Simulation summary

When Ag2CuGa2 [C2/m] is calculated with GGA-PBEsol, the average Ga-site bond length (12 nearest neighbors) is 2.786 angstrom.